Computed values

Formula  Space group  Theory  Result  experimental value
PaPS  P2_1/c, no. 14  r2SCAN+rVV10  calculated least direct gap 0.75 eV  -
InCl3  P63/mmc  HSE06+D3  calculated least direct gap 4.41 eV; density 3.14 g/cm³; energy above competing phases 158 meV/atom  InCl3 (C2/m): density 3.46 g/cm³ (298 K)
K2P2S6  Immm, no. 71  hybrid DFT (HSE06)  calculated least direct gap 2.73 eV  -
CsNb2HO5  Pna2_1, no. 33  hybrid DFT (HSE06)  calculated least direct gap 3.57 eV  -